Calculated properties

DFT (r2SCAN) predicts that the (010) surface plane of Sr6S5Se in C2/m (film thickness 12.7 Å) has an ionization potential of 4.22 eV.
MGGAC predicts that a sheet of HfSSe in P21/m (1 layer) has an ionization potential of 6.54 eV.